We ran DFT (PBEsol) on La substituting for Y (15-fold site) in Y5Sb3 (space group P63/mcm) (1 in 20) and found that its energy of substitution is 0.13 eV.
We ran DFT (PBEsol) on Zn₆Te₅S (space group P31m) and found that its enthalpy of formation is -0.45 eV/atom.
When Mg2Au9 (space group P-1) is calculated with BLYP, the N(E) within ~0.4 eV of EF is 0.269 states/eV per atom.
We ran r²SCAN+rVV10 on Cd on the Na site (site 2 of 2) in Na₃LiI₄ (space group Cmmm) (site fraction 1/12) and found that its net magnetic moment of the simulation cell (spin only) is 1 Bohr magnetons and its maximum local spin moment is 0.496 Bohr magnetons.